Calculated properties

At the HSE06 on r²SCAN geometries level, an O atom (bonded to 1 In, 1 Ga and 2 Zn; 3.93 Å from the defect) at interstitial H (charge -1; as a hydroxyl; nearest metals Ga at 2.3 Å, Zn at 2.4 Å, In at 2.7 Å, Zn at 2.8 Å and In at 2.9 Å) in amorphous phase of In-Ga-Zn-O with 5:1:3 cation stoichiometry (remark: such values missed their lab check; a learned potential made the glass; it may ionize in a larger cell; metals trap two of the electrons, and in HSE06 such forms are almost never as stable as charge +1; includes a lasting rearrangement of the glass) shows a C_Q(¹⁷O) of -1.66 MHz.
At the HSE06 on r²SCAN geometries level, an O atom (neighbours Ga at 1.81 Å (which has 4 O), Zn at 1.87 Å (3 O), Zn at 1.93 Å (4 O); 3.08 Å from the defect) at an O vacancy (charge +2; the missing O was bonded to 3 Ga; nearest metals Ga at 1.8 Å, Ga at 2.2 Å, Ga at 2.5 Å, Zn at 2.9 Å and Zn at 3.8 Å) in amorphous oxide of Ga and Zn in the atomic ratio 1:1 (remark: such values missed their lab check; a learned potential made the glass; includes a lasting rearrangement of the glass) shows a C_Q(¹⁷O) of 5.40 MHz and a quadrupolar asymmetry parameter η_Q of 0.67.
According to r²SCAN, an O atom (bonded to 3 Ga; 3.28 Å from the defect) at an O vacancy holding one H (charge -1; as H on metal; the missing O was bonded to 3 Ga; nearest metals Ga at 1.8 Å, Ga at 1.8 Å, Ga at 2.6 Å, Ga at 3.4 Å and Ga at 3.5 Å) in amorphous oxide of In and Ga in the atomic ratio 1:5 (remark: such values missed their lab check; a learned potential made the glass; metals trap two of the electrons, and in HSE06 such forms are almost never as stable as charge +1; includes a lasting rearrangement of the glass) has a C_Q(¹⁷O) of 4.73 MHz and a quadrupolar asymmetry parameter η_Q of 0.69.
According to LAK on r²SCAN geometries, an O atom (bonded to 4 In; 3.28 Å from the defect) at an O vacancy holding one H (charge -1; as H on metal; the missing O was bonded to 3 In and 1 Zn; nearest metals In at 1.9 Å, Zn at 2.2 Å, In at 2.3 Å, In at 2.5 Å and Ga at 3.2 Å) in amorphous In-Ga-Zn oxide (In:Ga:Zn = 4:1:1) (remark: such values missed their lab check; a learned potential made the glass; it may ionize in a larger cell; metals trap two of the electrons, and in HSE06 such forms are almost never as stable as charge +1) has a C_Q(¹⁷O) of 2.42 MHz.